1. C12H13ClN2O (Pmn21): r2SCAN+rVV10 ⟨q_Bader⟩(C) 0.26 e, ⟨q_Bader⟩(H) 0.12 e, ⟨q_Bader⟩(O) -1.24 e, ⟨q_Bader⟩(N) -1.33 e, ⟨q_Bader⟩(Cl) -0.78 e
2. Ag1 F5 Ru1 (C2/c, no. 15): r²SCAN ⟨q_Bader⟩(Ag) 0.90 e, ⟨q_Bader⟩(Ru) 2.19 e, ⟨q_Bader⟩(F) -0.62 e
3. Ba1 Ca1 Si1 (P4/nmm, no. 129): r²SCAN ⟨q_Bader⟩(Ba) 1.16 e, ⟨q_Bader⟩(Ca) 1.29 e, ⟨q_Bader⟩(Si) -2.44 e
4. B2 Fe5 Ge1 Hf2 (P4/mbm, no. 127): r²SCAN ⟨q_Bader⟩(Hf) 1.59 e, ⟨q_Bader⟩(Fe) -0.19 e, ⟨q_Bader⟩(Ge) -0.45 e, ⟨q_Bader⟩(B) -0.89 e
5. C18H34B2FeN2 (P-1, no. 2): r2SCAN+rVV10 ⟨q_Bader⟩(N) -1.21 e, ⟨q_Bader⟩(H) -0.04 e, ⟨q_Bader⟩(Fe) 0.85 e, ⟨q_Bader⟩(B) 1.97 e, ⟨q_Bader⟩(C) -0.06 e
6. Ni1 Np1 Sn1 (Pnma, no. 62): r²SCAN ⟨q_Bader⟩(Np) 1.21 e, ⟨q_Bader⟩(Ni) -0.72 e, ⟨q_Bader⟩(Sn) -0.50 e
7. Zr2Rh2BiSb (Pm): r²SCAN ⟨q_Bader⟩(Zr) 1.64 e, ⟨q_Bader⟩(Rh) -1.31 e, ⟨q_Bader⟩(Bi) -0.32 e, ⟨q_Bader⟩(Sb) -0.33 e
8. ordered CaCuSb0.5P0.5 (P-6m2, no. 187): r²SCAN ⟨q_Bader⟩(Ca) 1.44 e, ⟨q_Bader⟩(Cu) -0.20 e, ⟨q_Bader⟩(Sb) -1.06 e, ⟨q_Bader⟩(P) -1.42 e
9. Ba4 Bi3 O12 Sb1 (C2/m, no. 12): r²SCAN ⟨q_Bader⟩(Ba) 1.60 e, ⟨q_Bader⟩(Bi) 2.17 e, ⟨q_Bader⟩(Sb) 2.98 e, ⟨q_Bader⟩(O) -1.32 e
10. Cs2 Mo3 O12 Zr1 (C2/c, no. 15): r²SCAN ⟨q_Bader⟩(Cs) 0.92 e, ⟨q_Bader⟩(Zr) 2.76 e, ⟨q_Bader⟩(Mo) 2.72 e, ⟨q_Bader⟩(O) -1.06 e
11. B1 Mo4 Si1 (P4/mcc, no. 124): r²SCAN ⟨q_Bader⟩(Mo) 0.41 e, ⟨q_Bader⟩(Si) -0.64 e, ⟨q_Bader⟩(B) -1.01 e
12. Ru1 Sr1 Y2 (P4/mmm, no. 123): r²SCAN ⟨q_Bader⟩(Sr) 0.79 e, ⟨q_Bader⟩(Y) 0.78 e, ⟨q_Bader⟩(Ru) -2.34 e
13. K2 O4 W1 (C2/m, no. 12): r²SCAN ⟨q_Bader⟩(K) 0.88 e, ⟨q_Bader⟩(W) 2.87 e, ⟨q_Bader⟩(O) -1.16 e
14. C2 La9 Sn3 (P-3m1, no. 164): r²SCAN ⟨q_Bader⟩(La) 1.09 e, ⟨q_Bader⟩(Sn) -1.97 e, ⟨q_Bader⟩(C) -1.95 e
15. Ta2P5 (Pnma): r²SCAN ⟨q_Bader⟩(Ta) 1.55 e, ⟨q_Bader⟩(P) -0.62 e
16. PbAs4Te7 (P-3m1): r2SCAN+rVV10 ⟨q_Bader⟩(Pb) 0.65 e, ⟨q_Bader⟩(As) 0.21 e, ⟨q_Bader⟩(Te) -0.21 e
17. Ba1 Cr1 N4 Th1 (P21/m, no. 11): r²SCAN ⟨q_Bader⟩(Ba) 1.51 e, ⟨q_Bader⟩(Cr) 1.73 e, ⟨q_Bader⟩(Th) 2.49 e, ⟨q_Bader⟩(N) -1.43 e
18. Ir2 Na2 S6 Sn1 (C2/m, no. 12): r²SCAN ⟨q_Bader⟩(Na) 0.87 e, ⟨q_Bader⟩(Sn) 1.58 e, ⟨q_Bader⟩(Ir) 0.62 e, ⟨q_Bader⟩(S) -0.76 e
19. Ni14 Si1 V1 (P4/mmm, no. 123): r²SCAN ⟨q_Bader⟩(V) 1.14 e, ⟨q_Bader⟩(Ni) -0.11 e, ⟨q_Bader⟩(Si) 0.44 e
20. ordered Hf0.5Ti0.5As0.5P0.5 (P-3m1, no. 164): r²SCAN ⟨q_Bader⟩(Hf) 1.72 e, ⟨q_Bader⟩(Ti) 1.49 e, ⟨q_Bader⟩(As) -1.41 e, ⟨q_Bader⟩(P) -1.80 e
21. As1 Ca1 O2 Pa1 (I4mm, no. 107): r²SCAN ⟨q_Bader⟩(Ca) 1.54 e, ⟨q_Bader⟩(Pa) 2.53 e, ⟨q_Bader⟩(As) -1.48 e, ⟨q_Bader⟩(O) -1.29 e
22. Cu1 Fe2 Pd9 (P4/mmm, no. 123): r²SCAN ⟨q_Bader⟩(Fe) 0.86 e, ⟨q_Bader⟩(Pd) -0.22 e, ⟨q_Bader⟩(Cu) 0.28 e
23. Cs3Y2BiSe6 (C2/m): r2SCAN+rVV10 ⟨q_Bader⟩(Cs) 0.77 e, ⟨q_Bader⟩(Y) 1.98 e, ⟨q_Bader⟩(Bi) 1.20 e, ⟨q_Bader⟩(Se) -1.25 e
24. CdFe2O4 spinel ferrite: r2SCAN+U ⟨q_Bader⟩(Cd) 1.28 e, ⟨q_Bader⟩(Fe) 1.93 e, ⟨q_Bader⟩(O) -1.28 e
25. HfNiCuAl (P-6m2): r²SCAN ⟨q_Bader⟩(Hf) 1.64 e, ⟨q_Bader⟩(Ni) -1.77 e, ⟨q_Bader⟩(Cu) -1.38 e, ⟨q_Bader⟩(Al) 1.52 e
26. K2NiF4-type Ca2GeO4: r²SCAN ⟨q_Bader⟩(Ca) 1.59 e, ⟨q_Bader⟩(Ge) 2.57 e, ⟨q_Bader⟩(O) -1.44 e
27. SrBrCl (P21/m): r2SCAN+rVV10 ⟨q_Bader⟩(Sr) 1.62 e, ⟨q_Bader⟩(Br) -0.80 e, ⟨q_Bader⟩(Cl) -0.82 e
28. MgCu2-type PrOs2: r²SCAN ⟨q_Bader⟩(Pr) 1.48 e, ⟨q_Bader⟩(Os) -0.74 e
29. Ag5 Al1 Pd6 (Cmmm, no. 65): r²SCAN ⟨q_Bader⟩(Pd) -0.38 e, ⟨q_Bader⟩(Ag) 0.09 e, ⟨q_Bader⟩(Al) 1.82 e
30. C12H2F8N2S4 (P21/c): r2SCAN+rVV10 ⟨q_Bader⟩(C) 0.49 e, ⟨q_Bader⟩(H) 0.45 e, ⟨q_Bader⟩(N) -1.30 e, ⟨q_Bader⟩(S) 0.29 e, ⟨q_Bader⟩(F) -0.67 e
31. In1 Mo2 O8 Tl1 (Pnma, no. 62): r²SCAN ⟨q_Bader⟩(Tl) 0.86 e, ⟨q_Bader⟩(In) 2.11 e, ⟨q_Bader⟩(Mo) 2.74 e, ⟨q_Bader⟩(O) -1.06 e
32. Cl2 I1 U1 (Cmcm, no. 63): r2SCAN+rVV10 ⟨q_Bader⟩(U) 2.05 e, ⟨q_Bader⟩(I) -0.59 e, ⟨q_Bader⟩(Cl) -0.73 e